{"formula": "thermal ALD of Rh on Rh(211) from Rh(CH2CHCHCH2)Cp, then H2", "case": "doses: 10 Pa for 2 s then 100 Pa for 10 s, with 5 s purges", "xc": "a mean-field microkinetic model on optB88-vdW//rev-vdW-DF2 (worse than guessing on published processes)", "remark": "this model missed its lab check; every site acts as a step edge in the model; the precursor already loosens a ligand as it lands; the model has no sink for the precursor's carbon, so any that stays limits growth; self-limited growth", "net Rh atom uptake per ALD cycle at 300 °C [atoms/nm²]": 2.7, "net Rh atom uptake per ALD cycle at 400 °C [atoms/nm²]": 2.2}
{"formula": "thermal ALD of RhSi on Si-terminated MnP-type RhSi(011) (axes b < a < c) from Rh(acac)(CO)2, then SiH4, then H2", "case": "doses: 10 Pa for 2 s then 100 Pa for 10 s then 100 Pa for 10 s, with 5 s purges, acac: acetylacetonate", "xc": "a mean-field microkinetic model on optB88-vdW//rev-vdW-DF2 (worse than guessing on published processes)", "remark": "this model missed its lab check; growth from the precursor alone may be false; the precursor already loosens a ligand as it lands; the model has no sink for the precursor's carbon, so any that stays limits growth; self-limited growth", "net Rh atom uptake per ALD cycle at 400 °C [atoms/nm²]": 6.8, "net Si atom uptake per ALD cycle at 400 °C [atoms/nm²]": 9.1}